DFT results

Calculations on ordered Cs0.4Li0.6I (space group C2/m) with PET-MAD-S 1.6 (machine-learned potential) yield an energy of formation of -1.67 eV/atom.